DFT results

1. gaseous TaClBr⁺, cation of: bromochlorotantalum: ωB97M-V//ωB97X-D3(BJ) ground-state multiplicity 3
2. gaseous Mo(MeCp), name: (methylcyclopentadienyl)molybdenum: ωB97M-V//ωB97X-D3(BJ) ground-state multiplicity 6